Crystal  Symmetry  Case  Functional  V/N [A^3/atom]
trigonal Cs<sub>3</sub>Bi<sub>2</sub>Cl<sub>9</sub>  P-3m1  -  r²SCAN+rVV10  33.0
cubic RhBe<sub>3</sub>  Pm-3m  nonmagnetic calculation  PBE  9.6